DFT-PBEsol gives Na₃Ag₃Sb₂ in R3̄m, rhombohedral a K0 of 30 GPa.

PET-OMAD-S (machine-learned potential) gives Cd₂SeTe in P3m1, trigonal (remark: without LO-TO splitting) a highest optical phonon frequency at Γ of 173 cm⁻¹.